In$_3$Ga$_2$P$_2$Sb$_3$ (space group C2), silicon-on-gallium substitution, 1 in every 6 substituted by DFT (r2SCAN) (remark: doubtful) → substitution energy E$_{sub}$ 1.5 eV